DD-r²SCAN gives Ir_Si in beta-Si₃N₄ (net spin 1 μB at charge 0 and 2 μB at charge -1) (remark: the spin is unsure; such barriers missed their lab check, and real ones can be far lower) an Eb (Marcus), hole capture, q = -1 of 1.90 eV. DFT-r2SCAN predicts that Si substituting for Mo at the Σ5 (310)[001] symmetric tilt grain boundary in bcc Mo (one Si atom per 0.31 nm² of boundary, pulled along its normal at 0 K with the lateral lattice held, 52-site bicrystal 5.2 Å across at its narrowest with boundaries 13 Å apart) (remark: not checked against measurements; too small to tell from the scatter between runs) has a segregation-induced change in ideal GB tensile strength relative to the clean GB of -4.4 %. HSE06 on r²SCAN geometries gives a Ga atom (neighbours O at 1.82, 1.83, 1.83 and 1.90 Å; nearest metal Zn at 2.97 Å; 4.44 Å from the defect) at an O vacancy (charge +1; the missing O was bonded to 1 In and 3 Zn; nearest metals In at 1.6 Å, Zn at 1.9 Å, Zn at 2.3 Å, Zn at 2.4 Å and Ga at 3.6 Å) in InGaZnO₄ quenched into the amorphous state at 270 K ps⁻¹ (remark: a learned potential made the glass; this form is never the stable one in HSE06) a site-projected s spin magnetisation (PAW sphere) of 0.004 electrons, a p-electron spin moment of the atom within its PAW sphere of 0.007 electrons and an atomic d spin population ρd within the PAW radius of 0.001 electrons. r²SCAN+rVV10 gives samarium-doped tetragonal HfO₂ (space group P42/nmc) with Sm on 6.25% of its cation sites and compensating vacancies on 1.56% of its O sites (stress-free, one quasi-random Hf30Sm2O63 cell) (remark: this method missed its lab check; the tetragonal cell is distorted, and is tetragonal only on average) a one third of the trace of the static dielectric tensor at fixed strain of 34.8, a minimum principal value of the static relative permittivity tensor at fixed strain of 24.7, a median principal value of the static relative permittivity tensor, constant strain of 35.4 and a largest principal static relative permittivity ε^S of 44.3. r²SCAN+rVV10 gives Ge(100)-p(2×2) + 4.7 Br/nm², adsorbed on the bare buckled-dimer surface (1.28 nm² cell) (remark: from a provisional projection) an average back-bond ICOHP to Ge before surface modification (bonds that stay intact, surface Ge that receives 1 added Br) of -4.86 eV and a mean ICOHP per intact Ge–Ge back bond in the modified surface, surface Ge carrying 1 added Br of -4.91 eV. LC-ωPBE-D3(BJ)/SMD//B3LYP-D4 gives aqueous-phase rupture of the Si–O linkage by the HF₂⁻ ion in zirconium silicate modeled as the cluster Si(OH)₃-OZr(OH)₃ (3 further explicit waters, etchant at 1 mol/L, associative path) (remark: this method missed its lab check; includes the metal's uptake of water; the metal may hold too few waters; forms with a further bridge, which can be much lower, were left out) a relative Gibbs energy of the post-reaction complex (25 °C, separated reactants as zero) of -28.3 kJ mol⁻¹. DFT (LDA) gives wurtzite AlN co-doped with Zn (8.33% of cation sites) and Ti (8.33% of cation sites) ((0001) film at 0% biaxial strain, one quasi-random Al40Zn4Ti4N48 cell) (remark: not checked against measurements) a longitudinal bulk acoustic wave velocity along the c axis, open circuit of 9.82 km s⁻¹. DFT (LDA) predicts that wurtzite GaN with Zn on 16.7% of the cation sites and Hf on 16.7% of the cation sites (stress-free, one quasi-random Ga32Zn8Hf8N48 cell) (remark: not checked against measurements) has a longitudinal bulk acoustic wave velocity along the c axis, open circuit of 6.44 km s⁻¹. rev-vdW-DF2 predicts that SiH₃SiH* on Si-terminated PtSi(011) (setting with b < a < c) has a q_Bader(ads) of 0.39 e, a Δφ on adsorption at 1.58 nm² per adsorbate of -0.09 eV and a largest harmonic frequency of the adsorbed species of 2151 1/cm. DFT-HSE06 predicts that Si_Zr in baddeleyite (ZrO₂) (in its lowest form at each charge) (remark: the supercell may bias an open shell's anisotropy; not checked against measurements) has a formation energy relative to the unstrained crystal at -1.5% hydrostatic volume strain, charge +1, Fermi energy at the valence band edge of 123 meV, a formation energy relative to the unstrained crystal at +1.5% hydrostatic volume strain, charge +1, Fermi energy at the valence band edge of -112 meV, a ΔE_form (+2% biaxial strain, (001) plane, q = +1, EF at VBM) of 281 meV, a formation energy change ΔE_form at the VBM for defect charge +1 (uniaxial stress ∥ [100], -1% strain) of 36 meV and a formation energy change ΔE_form at the VBM for defect charge +1 (uniaxial stress ∥ [100], +1% strain) of -38 meV. r²SCAN+rVV10//rev-vdW-DF2 predicts that a (102)-oriented Rh2 Si1 surface [Pnma, no. 62] (outer planes as cut: Rh/Rh/Rh/Rh at depths of 0.0/0.2/0.3/0.5 Å, axes: 5.5 × 3.9 × 7.4 Å) (remark: not checked against measurements) has an electron work function of 4.8 eV. r²SCAN+rVV10 gives antipolar Pbca-Hf₀.₅Zr₀.₅O₂ with 6.25% of the host cations replaced by lanthanum and 6.25% by tantalum (stress-free, one quasi-random Hf14Zr14La2Ta2O64 cell) a volume per cation site of 33.84 Å^3.